Relaxed structures from a DFT study of a P vacancy near the interface of Al2O3 on In-terminated InP(001)

They can include metastable forms and reference structures, such as a clean host or a free molecule. Learned potentials proposed many of the starting structures, and made any amorphous part.

A periodic cell (Al58H2In56O98P47, charge -2, net moment 1 μB), relaxed in r2SCAN:
261
Lattice="11.8136 0 0 0 11.8136 0 0.3338 0.4991 31.6408" pbc="T T T"
In 6.493 5.787 0.004
In 0.468 0.146 0.127
In 9.224 3.426 0.096
O 7.994 10.76 0.11
In 2.851 3.253 0.311
In 11.312 5.548 0.373
In 9.358 9.06 0.429
In 6.218 0.03 0.488
In 2.904 9.027 1.018
P 4.574 4.791 1.549
P 7.591 1.889 1.597
P 7.672 7.433 1.687
P 1.295 7.286 1.77
P 10.694 10.712 1.837
P 1.523 1.769 1.88
P 4.621 10.564 2.013
O 10.738 4.895 2.438
In 9.023 0.312 3.084
In 6.017 3.276 3.073
In 3.088 6.115 3.191
In 6.185 8.907 3.233
In 3.052 0.324 3.341
In 0.05 3.325 3.325
In 9.15 6.039 3.279
In 0.133 9.063 3.273
P 7.585 10.576 4.612
P 4.634 1.789 4.685
P 10.408 1.757 4.721
P 7.52 4.636 4.679
P 4.545 7.599 4.706
P 1.675 4.666 4.761
P 10.477 7.627 4.779
P 1.636 10.545 4.752
In 6.079 0.217 6.101
In 0.111 0.252 6.142
In 3.129 3.179 6.211
In 8.948 3.186 6.218
In 6.054 6.13 6.152
In 0.175 6.153 6.202
In 3.12 9.097 6.213
In 8.991 9.136 6.181
P 1.604 1.708 7.65
P 7.5 7.643 7.643
P 4.592 10.602 7.649
P 7.489 1.685 7.676
P 4.585 4.676 7.676
P 10.463 4.679 7.655
P 1.624 7.638 7.694
P 10.467 10.597 7.665
In 3.075 0.232 9.126
In 0.116 3.188 9.124
In 6.032 3.183 9.149
In 3.089 6.138 9.143
In 8.987 6.166 9.116
In 0.111 9.105 9.139
In 6.024 9.102 9.137
In 8.983 0.235 9.151
P 4.529 1.724 10.619
P 10.455 1.721 10.62
P 1.571 4.69 10.61
P 7.511 4.69 10.599
P 4.555 7.612 10.62
P 10.453 7.623 10.629
P 1.571 10.592 10.611
P 7.498 10.57 10.626
In 3.009 9.057 12.045
In 11.901 0.23 12.124
In 6.031 0.264 12.087
In 3.035 3.207 12.076
In 8.984 3.221 12.075
In 6.039 6.145 12.11
In 11.911 6.141 12.131
In 8.956 9.081 12.105
P 4.501 10.545 13.455
P 1.533 1.78 13.567
P 7.497 1.779 13.552
P 4.524 4.666 13.557
P 10.438 4.653 13.621
P 1.55 7.645 13.616
P 7.528 7.588 13.623
P 10.387 10.569 13.595
In 3.059 0.244 14.893
In 3.023 6.104 15.035
In 6.017 9.168 14.957
In 8.934 0.289 15.055
In 5.958 3.177 15.058
In 11.772 9.028 15.112
In 11.877 3.191 15.164
In 8.981 6.086 15.161
P 4.637 1.487 16.445
P 4.621 7.582 16.432
P 1.437 10.731 16.359
P 7.276 10.786 16.459
P 10.422 1.647 16.647
P 7.448 4.574 16.626
P 1.573 4.706 16.591
P 10.493 7.46 16.748
In 2.963 9.091 17.463
In 8.808 9.14 17.526
In 3.021 2.928 17.644
In 6.324 6.421 17.958
In 0.33 0.406 18.176
In 8.853 2.986 18.161
O 1.477 7.921 18.371
In 6.016 0.362 18.458
In 0.394 6.143 18.452
O 7.286 8.107 18.591
O 1.484 2.02 18.793
O 7.768 1.417 19.145
O 4.391 3.297 19.168
H 9.623 4.066 19.278
O 2.618 10.14 19.316
O 8.567 10.245 19.363
O 3.329 5.975 19.681
Al 1.265 8.974 19.746
O 4.26 0.662 19.773
O 5.564 10.202 19.833
O 0.661 4.583 19.937
Al 7.087 9.285 19.91
Al 4.547 4.807 20.001
O 6.026 5.807 19.969
O 11.369 9.325 19.988
O 11.497 11.772 20.103
Al 1.068 2.904 20.249
Al 10.05 10.644 20.318
Al 3.921 10.823 20.328
Al 4.316 2.214 20.748
O 11.674 6.937 20.658
Al 7.912 1.414 20.949
O 11.351 2.454 21.02
O 6.191 2.163 21.117
O 2.207 8.315 21.11
Al 3.02 6.792 21.15
O 9.473 0.439 21.333
O 2.534 2.911 21.251
Al 0.379 5.484 21.413
O 7.101 8.213 21.375
Al 6.129 6.703 21.539
Al 10.903 8.324 21.505
O 4.689 4.003 21.597
O 9.509 9.53 21.603
O 8.472 3.053 21.7
Al 11.314 0.776 21.79
O 3.114 10.636 22.003
Al 10.196 3.249 22.146
Al 6.622 3.66 22.121
O 4.47 6.901 22.149
O 7.243 11.941 22.124
O 2.046 5.638 22.154
O 4.212 1.159 22.35
O 10.853 4.882 22.421
O 1.17 0.892 22.556
Al 2.99 4.059 22.607
O 6.841 5.423 22.553
Al 2.088 9.245 22.636
O 9.795 7.375 22.652
Al 8.4 8.55 22.668
O 0.271 9.047 22.683
Al 5.89 1.05 22.801
Al 8.883 11.507 23.003
Al 2.789 12.13 23
O 10.776 11.452 23.211
O 10.899 2.307 23.473
O 6.423 2.657 23.565
Al 10.156 6.006 23.674
O 1.527 3.715 23.788
O 2.795 8.09 23.804
O 8.456 9.966 23.842
O 4.052 4.736 23.893
Al 0.951 2.025 23.968
Al 3.712 6.545 23.99
O 7.519 7.682 24.009
Al 11.69 10.205 23.987
O 8.746 1.104 24.146
Al 7.13 5.993 24.25
O 1.698 10.316 24.257
O 8.829 5.164 24.448
O 2.711 1.223 24.545
O 6.078 0.407 24.567
O 11.61 6.329 24.659
Al 7.24 1.72 24.79
Al 1.089 5.079 24.912
O 5.207 6.83 24.877
Al 10.2 1.646 25.114
Al 8.076 8.938 25.264
Al 2.3 8.955 25.273
O 11.984 1.405 25.421
Al 4.921 4.567 25.425
O 6.669 4.76 25.436
O 2.507 5.956 25.424
O 10.9 9.543 25.411
O 6.261 9.547 25.557
O 9.352 7.557 25.761
Al 8.41 4.119 25.916
Al 11.264 7.748 25.927
O 10.123 3.323 26.017
Al 6.006 11.228 26.047
Al 3.621 1.38 26.066
O 4.519 2.959 26.14
Al 5.294 8.165 26.054
O 7.733 2.485 26.231
O 1.145 8.3 26.411
O 3.625 8.737 26.388
O 9.649 0.465 26.482
O 0.95 4.269 26.496
O 4.493 11.791 26.713
O 8.485 9.726 26.846
Al 10.171 10.519 26.863
Al 0.685 0.962 27.005
O 4.377 5.318 27.041
Al 2.493 5.089 27.23
O 6.444 7.462 27.248
O 11.978 11.16 27.235
O 2.328 1.409 27.314
Al 11.323 3.606 27.302
Al 9.219 6.639 27.258
O 10.989 6.574 27.316
O 8.551 5.043 27.448
O 6.875 12.063 27.399
Al 8.351 1.286 27.597
Al 2.492 8.065 27.783
Al 4.72 3.612 27.909
O 11.5 1.994 28.067
O 1.766 6.431 28.207
Al 7.496 8.886 28.181
Al 5.457 6.316 28.289
O 2.987 3.765 28.41
O 10.728 9.388 28.368
O 5.895 9.721 28.531
O 4.832 2.02 28.607
O 6.056 4.613 28.635
O 4.045 7.507 28.557
O 8.694 7.496 28.638
Al 5.352 12.082 28.557
O 8.461 2.676 28.733
Al 11.919 6.201 28.746
Al 0.331 10.327 28.758
Al 3.035 1.843 28.95
Al 7.778 4.242 28.919
O 11.619 4.44 28.896
O 1.916 9.498 28.881
O 9.2 12.13 29.024
O 3.645 11.887 29.323
Al 10.669 1.169 29.443
Al 5.069 8.562 29.545
Al 9.854 8.439 29.627
O 8.306 9.585 29.629
O 6.047 7.129 29.921
O 11.789 11.651 29.895
Al 2.939 10.49 30.008
Al 8.038 11.244 30.014
O 6.435 12.016 30.047
O 11.21 7.117 30.062
O 1.756 2.082 30.169
Al 0.575 3.4 30.171
O 8.008 4.877 30.569
O 10.975 2.375 30.74
O 4.093 9.35 30.716
H 4.304 2.965 30.877
O 1.281 4.623 31.255
O 2.107 10.863 31.497

A periodic cell (Al58H2In56O98P47, charge -3), relaxed in r2SCAN:
261
Lattice="11.8136 0 0 0 11.8136 0 0.3338 0.4991 31.6408" pbc="T T T"
In 6.478 5.769 0.023
In 0.462 0.174 0.111
O 7.889 10.87 0.148
In 2.789 3.241 0.349
In 9.361 3.494 0.275
In 10.91 6.377 0.328
In 6.106 0.194 0.455
In 8.903 9.293 1.042
In 2.931 9.101 1.073
P 7.533 1.927 1.643
P 4.537 4.784 1.577
P 1.294 7.407 1.79
P 1.396 1.795 1.938
P 7.506 7.357 1.878
P 4.601 10.672 2.03
P 10.665 10.816 1.951
In 9.559 5.859 3.023
In 6.013 3.327 3.134
In 11.462 3.427 3.138
In 8.949 0.409 3.193
In 3.003 6.111 3.184
In 6.035 8.945 3.318
In 0.133 9.117 3.337
In 2.985 0.398 3.354
P 7.591 4.747 4.623
P 4.59 1.829 4.728
P 1.532 4.603 4.675
P 7.521 10.578 4.67
P 10.383 1.751 4.829
P 4.46 7.568 4.769
P 10.446 7.63 4.77
P 1.629 10.593 4.818
In 6.024 0.246 6.127
In 6.061 6.115 6.122
In 0.072 0.248 6.195
In 3.039 3.23 6.176
In 8.879 3.231 6.196
In 0.155 6.151 6.158
In 3.075 9.1 6.249
In 8.963 9.116 6.177
P 1.572 1.733 7.688
P 7.454 1.711 7.71
P 4.547 4.686 7.675
P 10.431 4.693 7.673
P 1.579 7.626 7.726
P 7.465 7.641 7.674
P 4.554 10.609 7.698
P 10.424 10.577 7.713
In 3.039 0.253 9.14
In 5.979 3.196 9.146
In 11.89 3.206 9.128
In 3.071 6.142 9.139
In 8.961 6.171 9.118
In 6.004 9.107 9.147
In 8.952 0.248 9.151
In 11.886 9.092 9.155
P 1.549 4.699 10.635
P 7.476 4.694 10.626
P 1.538 10.593 10.641
P 4.502 1.732 10.656
P 10.432 1.721 10.655
P 4.535 7.611 10.653
P 10.424 7.615 10.67
P 7.476 10.577 10.657
In 2.991 9.065 12.049
In 11.88 0.234 12.142
In 6.011 0.27 12.092
In 3.007 3.217 12.082
In 8.958 3.229 12.079
In 6.02 6.15 12.128
In 11.892 6.139 12.142
In 8.935 9.085 12.111
P 4.486 10.546 13.478
P 1.519 1.788 13.599
P 7.484 1.779 13.574
P 4.503 4.664 13.589
P 10.419 4.652 13.648
P 1.539 7.646 13.636
P 10.37 10.559 13.63
P 7.519 7.59 13.656
In 3.047 0.246 14.897
In 3.016 6.119 15.047
In 6.002 9.167 14.961
In 8.927 0.301 15.064
In 5.956 3.179 15.066
In 11.78 9.028 15.12
In 11.852 3.189 15.176
In 8.969 6.08 15.176
P 1.424 10.743 16.375
P 4.639 1.477 16.452
P 4.62 7.587 16.45
P 7.285 10.77 16.469
P 7.436 4.574 16.648
P 1.569 4.704 16.601
P 10.411 1.647 16.672
P 10.502 7.451 16.758
In 2.974 9.117 17.452
In 8.818 9.12 17.541
In 3.029 2.924 17.654
In 6.319 6.423 17.971
In 0.319 0.411 18.19
In 8.839 2.985 18.175
O 1.491 7.948 18.365
In 6.027 0.345 18.45
In 0.478 6.154 18.477
O 7.295 8.102 18.603
O 1.492 2.014 18.791
O 7.761 1.395 19.138
O 4.404 3.304 19.161
H 9.596 4.061 19.3
O 2.65 10.147 19.314
O 8.59 10.242 19.358
O 3.312 5.966 19.677
Al 1.288 8.998 19.746
O 4.284 0.664 19.751
O 5.597 10.227 19.812
O 0.655 4.57 19.921
Al 7.111 9.286 19.921
Al 4.543 4.808 20.008
O 6.018 5.812 19.972
O 11.388 9.322 19.983
O 11.512 11.768 20.114
Al 1.074 2.893 20.249
Al 10.067 10.643 20.331
Al 3.946 10.832 20.332
O 11.68 6.915 20.622
Al 4.335 2.213 20.747
Al 7.913 1.399 20.95
O 11.352 2.449 21.001
O 6.202 2.162 21.105
O 2.217 8.31 21.1
O 2.545 2.904 21.239
Al 3.02 6.782 21.157
O 9.476 0.427 21.327
Al 0.375 5.466 21.41
O 7.102 8.211 21.376
Al 10.916 8.307 21.493
O 4.693 3.992 21.593
Al 6.136 6.697 21.552
O 9.516 9.503 21.585
O 8.478 3.038 21.691
Al 11.316 0.786 21.82
O 3.135 10.621 21.993
Al 10.2 3.234 22.142
Al 6.633 3.648 22.126
O 2.042 5.621 22.137
O 4.474 6.884 22.14
O 7.243 11.921 22.107
O 4.226 1.134 22.328
O 10.849 4.866 22.409
O 1.189 0.88 22.545
Al 2.994 4.048 22.611
O 6.849 5.41 22.552
O 9.812 7.353 22.63
Al 2.103 9.231 22.636
Al 8.417 8.532 22.669
O 0.285 9.026 22.668
Al 5.899 1.026 22.809
Al 8.889 11.49 23.007
Al 2.802 12.11 22.998
O 10.784 11.418 23.189
O 10.911 2.257 23.437
O 6.432 2.633 23.558
Al 10.159 5.994 23.677
O 1.53 3.7 23.768
O 2.812 8.075 23.794
O 8.466 9.947 23.833
O 4.073 4.714 23.888
Al 0.977 2.004 23.97
Al 3.725 6.527 24.015
O 7.545 7.662 23.997
Al 11.701 10.182 23.981
O 8.756 1.088 24.134
O 1.715 10.301 24.237
Al 7.132 5.982 24.263
O 8.837 5.148 24.446
O 2.729 1.218 24.528
O 11.633 6.316 24.619
O 6.098 12.195 24.551
Al 7.252 1.701 24.794
Al 1.1 5.066 24.908
O 5.24 6.824 24.858
Al 10.205 1.624 25.126
Al 2.312 8.938 25.273
Al 8.087 8.918 25.272
O 11.994 1.373 25.401
Al 4.944 4.522 25.424
O 6.685 4.732 25.429
O 2.526 5.941 25.393
O 10.905 9.518 25.39
O 6.27 9.524 25.534
O 9.365 7.542 25.76
Al 8.431 4.108 25.937
Al 11.277 7.723 25.918
O 10.15 3.31 25.993
Al 6.02 11.2 26.038
Al 3.637 1.356 26.064
O 4.553 2.921 26.128
Al 5.311 8.146 26.063
O 7.763 2.469 26.219
O 1.152 8.283 26.396
O 3.637 8.708 26.378
O 9.653 0.44 26.476
O 0.989 4.225 26.47
O 4.494 11.75 26.674
O 8.483 9.722 26.84
Al 10.182 10.497 26.862
Al 0.698 0.925 26.994
O 4.408 5.29 27.022
Al 2.535 5.04 27.221
O 11.02 6.489 27.242
O 6.458 7.448 27.245
O 12.018 11.117 27.198
O 2.338 1.391 27.289
Al 11.357 3.56 27.29
Al 9.252 6.627 27.275
O 6.878 12.051 27.376
O 8.56 5.039 27.461
Al 8.355 1.27 27.615
Al 2.506 8.04 27.789
Al 4.761 3.583 27.92
O 11.482 1.939 28.023
O 1.809 6.391 28.151
Al 7.521 8.895 28.212
Al 5.483 6.31 28.304
O 10.713 9.408 28.335
O 3.029 3.73 28.391
O 5.903 9.717 28.529
O 4.845 1.978 28.588
O 4.065 7.499 28.556
O 8.713 7.521 28.624
Al 5.358 12.037 28.553
O 8.437 2.674 28.715
O 6.075 4.605 28.656
Al 11.969 6.112 28.678
Al 0.338 10.305 28.746
Al 3.048 1.806 28.938
O 11.662 4.373 28.865
O 1.92 9.466 28.88
Al 7.811 4.248 28.977
O 9.197 12.138 29.044
O 3.648 11.84 29.286
Al 10.693 1.156 29.45
Al 9.872 8.47 29.632
Al 5.074 8.561 29.562
O 8.323 9.598 29.67
O 11.226 7.095 29.848
O 6.069 7.134 29.919
O 11.795 11.621 29.876
Al 2.93 10.47 30.023
O 6.426 12.018 30.032
O 1.767 2.034 30.128
Al 8.036 11.255 30.05
Al 0.624 3.405 30.212
O 8.061 4.898 30.615
O 11.034 2.341 30.739
O 4.094 9.345 30.732
H 4.321 2.773 31.108
O 1.372 4.604 31.215
O 10.316 8.767 31.31
O 2.105 10.884 31.498

A periodic cell (Al58H2In56O98P47, charge -3), relaxed in r2SCAN:
261
Lattice="11.8136 0 0 0 11.8136 0 0.3338 0.4991 31.6408" pbc="T T T"
In 6.477 5.829 0.033
O 7.867 10.847 0.14
In 0.51 0.134 0.173
In 2.69 3.335 0.331
In 10.96 6.475 0.315
In 6.012 11.804 0.519
In 8.925 9.278 1.016
In 2.953 9.064 1.071
P 4.528 4.8 1.516
P 7.455 1.798 1.64
P 1.355 7.37 1.778
P 1.394 1.822 1.925
P 7.546 7.347 1.859
P 10.699 10.778 1.924
P 4.553 10.613 2.136
In 9.616 5.69 2.89
In 5.979 3.39 3.108
In 9.041 0.35 3.218
In 3.051 6.103 3.208
In 11.564 3.429 3.264
In 6.082 8.891 3.336
In 0.169 9.067 3.326
In 2.944 0.417 3.388
P 7.619 4.726 4.552
P 10.452 7.514 4.631
P 7.561 10.554 4.627
P 4.631 1.81 4.669
P 1.614 4.595 4.691
P 10.415 1.73 4.83
P 4.494 7.546 4.768
P 1.627 10.563 4.799
In 6.055 0.219 6.104
In 0.166 6.132 6.138
In 6.094 6.072 6.118
In 9 9.024 6.104
In 0.085 0.204 6.222
In 3.096 3.188 6.189
In 8.882 3.216 6.18
In 3.094 9.084 6.249
P 10.448 4.677 7.615
P 7.495 7.612 7.622
P 4.582 10.598 7.646
P 1.599 1.705 7.653
P 7.466 1.686 7.659
P 4.58 4.658 7.651
P 1.588 7.602 7.678
P 10.423 10.502 7.652
In 3.066 0.227 9.128
In 8.961 0.205 9.11
In 6.009 3.166 9.143
In 11.904 3.191 9.098
In 3.081 6.12 9.119
In 8.988 6.146 9.099
In 6.025 9.086 9.114
In 11.904 9.061 9.145
P 4.519 1.709 10.622
P 10.434 1.702 10.572
P 1.56 4.677 10.591
P 7.507 4.669 10.574
P 4.545 7.602 10.589
P 10.436 7.594 10.636
P 1.559 10.569 10.586
P 7.485 10.557 10.611
In 3.002 9.042 12.029
In 6.026 0.248 12.085
In 11.882 0.218 12.081
In 3.022 3.199 12.068
In 8.976 3.199 12.053
In 6.033 6.131 12.075
In 11.908 6.12 12.131
In 8.945 9.072 12.098
P 4.491 10.529 13.444
P 1.512 1.758 13.533
P 7.493 1.767 13.546
P 4.523 4.662 13.531
P 10.43 4.627 13.608
P 1.544 7.635 13.608
P 7.511 7.57 13.598
P 10.383 10.571 13.569
In 3.045 0.237 14.872
In 6.019 9.16 14.947
In 8.931 0.272 15.049
In 5.945 3.171 15.04
In 3.024 6.089 15.02
In 11.881 3.169 15.146
In 8.976 6.083 15.139
In 11.749 9.02 15.091
P 1.433 10.71 16.346
P 4.623 1.484 16.422
P 4.613 7.574 16.424
P 7.27 10.781 16.457
P 10.427 1.635 16.642
P 7.446 4.564 16.612
P 1.582 4.681 16.574
P 10.477 7.458 16.737
In 2.941 9.065 17.469
In 8.799 9.145 17.518
In 3.027 2.917 17.64
In 6.321 6.412 17.939
In 0.341 0.388 18.164
In 8.876 3.003 18.155
In 6.024 0.398 18.447
In 0.335 6.094 18.402
O 1.475 7.865 18.382
O 7.282 8.093 18.587
O 1.49 2.005 18.804
O 7.8 1.453 19.169
O 4.406 3.264 19.179
H 9.68 4.101 19.243
O 2.573 10.126 19.321
O 8.545 10.232 19.383
O 3.381 5.959 19.678
Al 1.244 8.918 19.748
O 4.258 0.634 19.816
Al 7.059 9.264 19.903
O 5.509 10.104 19.887
O 0.699 4.58 19.958
Al 4.585 4.781 19.994
O 6.066 5.778 19.97
O 11.351 9.311 19.982
O 11.489 11.758 20.1
Al 1.087 2.899 20.254
Al 10.039 10.633 20.308
Al 3.903 10.786 20.322
O 11.723 6.966 20.713
Al 4.326 2.19 20.761
Al 7.925 1.421 20.962
O 11.374 2.444 21.043
Al 3.054 6.788 21.131
O 2.238 8.31 21.113
O 6.204 2.157 21.156
O 2.554 2.894 21.261
O 9.482 0.45 21.354
Al 0.418 5.493 21.416
O 7.129 8.198 21.378
Al 6.154 6.692 21.525
Al 10.911 8.339 21.518
O 4.711 4.001 21.604
O 9.529 9.558 21.635
O 8.486 3.062 21.722
Al 11.328 0.754 21.764
O 3.113 10.646 22.014
Al 10.214 3.25 22.15
Al 6.642 3.662 22.138
O 4.497 6.898 22.148
O 2.091 5.642 22.165
O 7.263 11.96 22.171
O 4.23 1.177 22.399
O 10.872 4.886 22.407
O 1.173 0.889 22.569
Al 3.023 4.051 22.597
O 6.861 5.426 22.566
Al 2.109 9.248 22.627
O 9.793 7.389 22.655
Al 8.405 8.569 22.67
O 0.29 9.077 22.68
Al 5.911 1.07 22.836
Al 8.895 11.526 23.023
Al 2.801 12.136 23.013
O 10.785 11.486 23.239
O 10.896 2.356 23.517
O 6.459 2.678 23.606
Al 10.176 6.01 23.642
O 1.544 3.715 23.768
O 2.823 8.101 23.801
O 4.075 4.727 23.894
Al 3.729 6.542 23.95
O 8.459 9.984 23.855
Al 0.942 2.039 23.957
O 7.522 7.702 24.022
Al 11.718 10.232 23.983
O 8.75 1.109 24.211
Al 7.144 6.011 24.25
O 1.718 10.324 24.273
O 8.857 5.189 24.458
O 6.086 0.439 24.628
O 2.718 1.221 24.569
O 11.633 6.349 24.613
Al 7.249 1.745 24.854
Al 1.106 5.092 24.868
O 5.22 6.816 24.865
Al 10.213 1.65 25.136
Al 2.314 8.953 25.27
Al 8.077 8.958 25.266
O 11.993 1.404 25.418
Al 4.945 4.595 25.421
O 6.698 4.773 25.445
O 2.518 5.964 25.391
O 10.915 9.559 25.394
O 6.255 9.568 25.559
O 9.363 7.601 25.763
Al 8.432 4.148 25.911
Al 11.28 7.754 25.892
O 10.118 3.321 26.048
Al 5.303 8.167 26.026
Al 3.645 1.402 26.075
Al 6.025 11.238 26.093
O 4.548 2.982 26.151
O 7.747 2.517 26.319
O 0.976 4.263 26.449
O 1.151 8.313 26.409
O 3.636 8.724 26.392
O 9.653 0.479 26.556
O 8.473 9.762 26.841
Al 10.186 10.512 26.84
O 4.514 11.818 26.761
Al 0.738 0.942 26.977
O 4.376 5.347 27.028
Al 2.507 5.093 27.181
O 11.014 6.525 27.226
O 6.424 7.483 27.247
O 12.028 11.151 27.221
O 2.353 1.44 27.318
Al 11.382 3.571 27.267
Al 9.257 6.677 27.252
O 8.553 5.083 27.439
O 6.886 12.091 27.456
Al 8.345 1.313 27.657
Al 2.5 8.068 27.785
Al 4.705 3.643 27.915
O 11.51 1.952 28.018
O 1.791 6.421 28.156
Al 7.508 8.919 28.195
Al 5.416 6.374 28.293
O 10.718 9.426 28.315
O 2.977 3.789 28.395
O 4.817 2.064 28.636
O 4.033 7.542 28.604
O 8.695 7.536 28.62
O 5.915 9.746 28.551
Al 5.314 12.133 28.574
O 6.008 4.685 28.661
Al 11.948 6.135 28.658
Al 0.357 10.293 28.736
O 11.605 4.399 28.845
O 8.28 2.766 28.927
Al 7.725 4.436 28.887
O 1.941 9.491 28.894
Al 2.997 1.903 28.983
O 9.181 0.462 29.14
Al 10.802 1.093 29.408
O 3.615 11.93 29.351
Al 9.873 8.496 29.608
Al 5.084 8.598 29.57
O 8.345 9.638 29.634
O 11.181 7.087 29.84
O 6.074 7.164 29.916
O 11.836 11.588 29.907
Al 2.942 10.509 30.033
Al 8.005 11.272 30.037
O 1.616 2.075 30.121
O 6.4 12.06 30.062
Al 0.498 3.461 30.228
O 8.072 4.917 30.573
O 10.839 2.396 30.66
O 4.135 9.41 30.743
H 4.103 2.919 30.921
In 8.805 2.962 31.067
O 10.39 8.868 31.248
O 1.205 4.651 31.261
O 2.131 10.872 31.529
